First-principles data

Compound	Space group	Case	Method	Remark	Result
wurtzite gallium(III) nitride	#186	complex of gallium-site indium and gallium-site boron (In_Ga–B_Ga), charge 0, atom: N with 1 B at 1.62 Å, 2 Ga at 1.98 to 1.99 Å and 1 In at 2.14 Å, 1.6 Å from the defect	r²SCAN	-	ground-state partial charge on nitrogen from Bader analysis -1.73 e; N Bader charge variation ΔQ with respect to the perfect lattice -0.12 e
α-cristobalite SiO2(101) with 2.4 OSiMe3 and 2.4 OH per nm²	-	N atom (in a molecule with no bond to the surface; bonded to C and W; one of 2 alike) of intact adsorbed W(NtBu)2(NMe2)2, coverage 0.61 per nm²	r2SCAN on r2SCAN+rVV10 geometries	one of several forms of this termination	initial-state Bader charge of N (no core hole) -1.25 e; net Bader charge of the core-ionized nitrogen atom, core-hole charge included -1.13 e; number of electrons gained by the adsorbate on core-hole formation from Bader analysis, which overestimates the charge transfer 0.05; range of initial-state N 1s core-level shifts among like atoms (max − min) 0.19 eV
(111)-oriented TiN with O on every N site of the next growth layer and H attached to one of every three such O atoms	-	N atom (in C8H27HfN4; bonded to H, 2 C and Hf; donating an H bond to O; one of 3 alike) of reacted Hf(NMe2)4 (turned into C8H27HfN4 (with H3 from the slab, on O)), surface coverage 0.62 nm⁻²	r2SCAN on r2SCAN+rVV10 geometries	an idealized termination; other products may be lower; the hole is probably overscreened in this small cell	net Bader charge of the core-ionized nitrogen atom, core-hole charge included -1.22 e; number of electrons gained by the adsorbate on core-hole formation from Bader analysis, which overestimates the charge transfer 0.51
bare 4H-SiC(11-20)	-	N atom (bonded to 2 C and Si, and to Si of the surface) of intact adsorbed SiMe3(NMe2), coverage 0.93 per nm²	r2SCAN on r2SCAN+rVV10 geometries	at best metastable, as a reacted form is lower	initial-state Bader charge of N (no core hole) -1.58 e; net Bader charge of the core-ionized nitrogen atom, core-hole charge included -1.37 e; number of electrons gained by the adsorbate on core-hole formation from Bader analysis, which overestimates the charge transfer 0.20
excess nitrogen atom in a-W₂C	-	in one cell, at the highest saddle of the easiest endless path, with nearby atoms C 1.84, W 2.05, W 2.07, W 2.11, W 2.13, W 2.59 Å away	r²SCAN	a learned potential made the glass	Bader charge on N -1.28 e; estimated partial volume per N atom 5.3 Å^3; Δr_max over all host atoms (found for C) 1.04 Å
β-Si3N4(0001) with 6.0 OH and 6.0 NH per nm²	-	N atom (in C16H40N4Ta, which has no bond to the surface; bonded to 2 C and Ta; one of 2 alike) of reacted Ta(NtBu)(NEt2)3 (turned into C16H40N4Ta (with H from the slab, with no bond to the surface)), coverage 0.67 per nm²	r2SCAN on r2SCAN+rVV10 geometries	the surface is metastable, as it has a lower form; other products may be lower	initial-state Bader charge of N (no core hole) -1.27 e; net Bader charge of the core-ionized nitrogen atom, core-hole charge included -1.19 e; number of electrons gained by the adsorbate on core-hole formation from Bader analysis, which overestimates the charge transfer 0.06; range of initial-state N 1s core-level shifts among like atoms (max − min) 0.11 eV
hydroxylated β-Ga2O3(010), with 5.8 terminal OH and 5.8 bridging OH per nm²	-	N atom (in C8H24N4Ta; bonded to 2 C and Ta; one of 4 alike) of the adsorbed product of the step O-H* + Ta(NMe2)5 → O-Ta(NMe2)4* + HNMe2, coverage 0.73 per nm²	r2SCAN on r2SCAN+rVV10 geometries	the product may have lower forms	initial-state Bader charge of N (no core hole) -1.27 e; net Bader charge of the core-ionized nitrogen atom, core-hole charge included -1.20 e; number of electrons gained by the adsorbate on core-hole formation from Bader analysis, which overestimates the charge transfer 0.13; range of initial-state N 1s core-level shifts among like atoms (max − min) 0.44 eV
Al₂O₃ (amorphous, 7.2 surface OH per nm²)	-	N atom (bonded to 2 C and Zr; one of 3 alike) of intact adsorbed Zr(NEtMe)4, surface coverage 0.45 nm⁻²	r2SCAN on r2SCAN+rVV10 geometries	one small patch, and a learned potential made the glass; the surface is metastable, as it has a lower form; at best metastable, as a reacted form is lower; a bond of the surface opens	initial-state Bader charge of N (no core hole) -1.26 e; net Bader charge of the core-ionized nitrogen atom, core-hole charge included -1.21 e; number of electrons gained by the adsorbate on core-hole formation from Bader analysis, which overestimates the charge transfer 0.10; range of initial-state N 1s core-level shifts among like atoms (max − min) 0.27 eV
(110) surface of molybdenum with a 2×1 superstructure of oxygen in threefold hollows at half-monolayer coverage	-	N atom (bonded to 2 C and Hf; one of 2 alike) of intact adsorbed Hf(NEtMe)4, surface coverage 0.55 nm⁻²	r2SCAN on r2SCAN+rVV10 geometries	at best metastable, as a reacted form is lower	initial-state Bader charge of N (no core hole) -1.27 e; net Bader charge of the core-ionized nitrogen atom, core-hole charge included -1.19 e; number of electrons gained by the adsorbate on core-hole formation from Bader analysis, which overestimates the charge transfer 0.44; range of initial-state N 1s core-level shifts among like atoms (max − min) 0.19 eV
bare Si(100) p(2×2) surface with tilted dimers	-	N atom (bonded to 2 C and Ta, and to Si of the surface; one of 2 alike) of intact adsorbed Ta(NtBu)(NEt2)3, surface coverage 0.42 nm⁻²	r2SCAN on r2SCAN+rVV10 geometries	at best metastable, as a reacted form is lower	initial-state Bader charge of N (no core hole) -1.46 e; net Bader charge of the core-ionized nitrogen atom, core-hole charge included -1.30 e; number of electrons gained by the adsorbate on core-hole formation from Bader analysis, which overestimates the charge transfer 0.27; range of initial-state N 1s core-level shifts among like atoms (max − min) 0.12 eV
bare Re(0001)	-	N atom (in C2H6N; bonded to 2 C, and to 2 Re of the surface) of the adsorbed product of the step SiMe3(NMe2) → SiMe3* + NMe2*, coverage 0.95 per nm²	r2SCAN on r2SCAN+rVV10 geometries	the product may have lower forms	initial-state Bader charge of N (no core hole) -1.13 e; net Bader charge of the core-ionized nitrogen atom, core-hole charge included -1.15 e; number of electrons gained by the adsorbate on core-hole formation from Bader analysis, which overestimates the charge transfer 0.62